Computed values

crystal	space group	theory	E_form [eV per atom]	observed
Pa-Mn compound PaMn2	Fd-3m, No. 227	r2SCAN	-0.02	-
Ba2Pt3	Cmce	r²SCAN+rVV10	-0.88	-
cubic perovskite CsMgF3	-	r²SCAN+rVV10	-3.53	-
CuVS3 (copper vanadium sulfide)	Pnma, No. 62	r2SCAN	-0.73	-
TiMoTe4	C2/m	r²SCAN+D4	-0.52	-
Cu4Ir8Te15	P3m1	r²SCAN+rVV10	-0.11	-
paramontroseite VO2	-	r2SCAN	-2.57	VO2 (P21/c): formation enthalpy = -715.5 kJ/mol (298 K)
(COS)(CO2)7	P1	r²SCAN+rVV10	-1.27	-
Li3Al3Sb2Te2Br2	P-4m2, No. 115	r²SCAN+rVV10	-0.92	-
BaZnO2 (barium zinc oxide)	P3121, No. 152	r2SCAN	-2.26	-
Bi2InTe3	P-3m1	r²SCAN+rVV10	-0.20	-
IrPS	P213	r²SCAN+rVV10	-0.89	-
HgHfN2	R-3m	r²SCAN+rVV10	-0.86	-
LiTl11Pa4F32 (lithium thallium protactinium fluoride)	Cm, No. 8	PBE0	-3.02	-
Ni2Pt	I41/amd	r2SCAN	-0.10	-
KCuSc2S4 (potassium copper scandium sulfide)	R3m, No. 160	r²SCAN+rVV10	-1.77	-
Pt35SiS36	Pmm2, No. 25	r²SCANh	-0.60	-
Sc6NbTe7I7	R32, No. 155	r²SCAN+D4	-1.25	-
NaLiMgZn2Sn2S8	P-4, No. 81	r2SCAN	-0.94	-
NaGaSe2 (sodium gallium selenide)	I-42d, No. 122	r2SCAN	-1.02	-
Sc7W3O20 (scandium tungsten oxide)	P21212, No. 18	r²SCAN+U	-3.18	-
RuSi2 (ruthenium silicide)	I4/mmm, No. 139	r2SCAN	-0.25	RuSi2 (phase not stated): formation enthalpy = -16 kcal/mol, or -0.231 eV/atom (298 K)
Ge31MoTe8Se24	Cm	r²SCAN+rVV10	-0.12	-
Cs2WS4 (cesium tungsten sulfide)	Pnma, No. 62	HSE06+D3	-1.10	-
Co5PtAu6O12 (cobalt platinum gold oxide)	P-31m, No. 162	r²SCAN+U	-0.77	-
Mg2In4SeS7	P-1, No. 2	r²SCAN+rVV10	-1.03	-
LiThO2 (lithium thorium oxide)	R-3m, No. 166	r2SCAN	-2.63	-
Zr-Ni-Ir compound ZrNiIr	P63/mmc, No. 194	r2SCAN	-0.71	-
RbGaC9Te2	Fmmm, No. 69	r2SCAN	-0.22	-
double perovskite Ba2NiMoO6	-	r²SCAN+U	-2.49	-
AuAlTe2	I-42d	HSE06	-0.41	-
CsHf2As3 (cesium hafnium arsenide)	P-3m1, No. 164	r²SCAN+rVV10	-1.00	-